## Th(SO4)(TeO3) (P2_1/c, #14)
r²SCAN+rVV10 results
E_f: -2.27 eV atom⁻¹

## TlScSe2 (P6_3/mmc, #194)
r²SCAN+rVV10 results
E_f: -1.46 eV atom⁻¹

## CsKFeBr4 (P-1, #2)
r²SCAN+U+rVV10 results
E_f: -1.52 eV atom⁻¹

## Ag2Al (P-62m, #189)
r2SCAN meta-GGA results
E_f: -0.06 eV atom⁻¹

## K4Ru(NO2)6 (potassium hexanitroruthenate(II)) (R-3, #148)
r2SCAN meta-GGA results
E_f: -0.91 eV atom⁻¹

## Ba3Sr2Pt2 (C2/m, #12)
r2SCAN meta-GGA results
E_f: -0.58 eV atom⁻¹

## Sr3ZnGa2 (Cmmm, #65)
r2SCAN meta-GGA results
E_f: -0.32 eV atom⁻¹

## HfZr2Au4Sn4 (I-42m, #121)
r2SCAN meta-GGA results
E_f: -0.49 eV atom⁻¹

## LaPt2ZnGa2 (P-3m1, #164)
r2SCAN meta-GGA results
E_f: -0.87 eV atom⁻¹

## Ba4MgIr3O12 (R-3m, #166)
r2SCAN meta-GGA results
E_f: -2.07 eV atom⁻¹

## YW3B4 (Pmm2)
r2SCAN meta-GGA results
E_f: -0.39 eV atom⁻¹

## La3Co3Zn (Cmcm, #63)
r2SCAN meta-GGA results
E_f: -0.06 eV atom⁻¹